Simulation summary

anatase TiO2 (I41/amd) with Cl on 3.12% of the O sites (1.8×10²¹ cm⁻³), periodic array of neutral dopants, at the undoped r2SCAN lattice, site symmetry m, no spin-orbit coupling by LAK on r²SCAN geometries (remark: the same calculation in HSE06 missed its lab check) -> m*_opt (undoped host, rigid bands, same electron concentration) 1.14 m₀, unscreened free-carrier plasma energy from rigid filling of the undoped host's conduction bands to the same electron concentration 1.49 eV